| formula | case | functional | result |
|---|---|---|---|
| product-side complex of the gas-phase protolysis Nb(N(CH<sub>3</sub>)<sub>2</sub>)5 + HCl = Nb(N(CH<sub>3</sub>)<sub>2</sub>)4Cl + HN(CH<sub>3</sub>)<sub>2</sub> | singlet state | ωB97X-D3(BJ) | Nb-N distance (bond that the reaction breaks) 2.48 Å; Nb-N Mayer bond order (bond that the reaction breaks) 0.30; H-Cl distance (bond that the reaction breaks) 2.45 Å; H-Cl Mayer bond order (bond that the reaction breaks) 0.04; Nb-Cl distance (bond that the reaction forms) 2.52 Å; Nb-Cl Mayer bond order (bond that the reaction forms) 0.93 |
| second transition state in the aqueous cleavage of the Nb-N bond of NbO(OH)2-NHNbO(OH)2 (a cluster model of the oxidised surface of a nitride of Nb) by HF | 3 further explicit waters, etchant at 1 mol/L, a path on which the metal first binds the new group; at this point: H transfer | B3LYP-D4/C-PCM | Nb-N distance (bond to the leaving group) 2.316 Å; magnitude of the imaginary frequency 140 cm-1 |